GGA-PBEsol run on TiO2, (100) surface slab, thickness ≈ 9 Å finished: electron affinity χ = 5.31 eV
WC run on TlYS2 (R-3m), (11-20) surface plane, 5.9 Å slab finished: IP = 4.27 eV
GGA-PBEsol run on ordered Mg0.5Hg0.5In2S4 (F-43m) finished: atomic volume = 22.6 A^3/atom
RPBE run on Sr2HfSnO6 (I4/m), (100) surface, 8.5 Å film finished: theoretical smallest direct gap = 2.696 eV
HSE06@PBE run on α-Ga2O3 (R-3c), (0001) surface, 4.5 Å film finished: theoretical band gap = 3.90 eV [expt.: bulk Ga2O3 (α, corundum, R-3c): band gap 5.1 eV]
HSE06@PBE run on Ga3AlSb4 (Cm) finished: theoretical band gap = 0.87 eV
GGA-PBEsol run on Si2CGe (P3m1), (11-20) surface, 8.5 Å film finished: WF = 4.37 eV
PET-OMAD-S (machine-learned potential) run on TiSi3C4 (P3m1), (11-20) surface, 4.7 Å film finished: specific surface energy = 2.41 J/m²